First-principles data

isolated H$_2$O molecule on unsupported graphene with a V$_{10}$ pore (two fused hexagons removed) terminated by 8 H atoms, one per edge atom
functional: RPBE-D3(0) on r2SCAN+rVV10 geometries
remark: r2SCAN+rVV10 missed its lab check on the few such cases measured; partly strain, at r2SCAN+rVV10's lattice constant
permeation barrier from the physisorbed state: 0.192 eV

one NH3 molecule on free-standing monolayer h-BN with a triangular nine-atom hole (six B and three N) whose 9 rim atoms each carry one H
functional: RPBE-D3(0) on r2SCAN+rVV10 geometries
remark: r2SCAN+rVV10 missed its lab check on the few such cases measured; partly strain, at r2SCAN+rVV10's lattice constant
permeation barrier from the physisorbed state: 0.182 eV